DFT results

formula; symmetry; theory; result
tetragonal Zr-Rh-Au compound Zr2Rh2Au; P4/mbm; r2SCAN; "400–700 nm absorption cross section per volume of a sphere in water in the small-particle limit 12 μm²/μm³; 700–1350 nm absorption cross section per volume of a sphere in water in the small-particle limit 6.0 μm²/μm³"
tetragonal Ni1 O1 Te1; P4/nmm; r2SCAN; ΔEf -0.50 eV per atom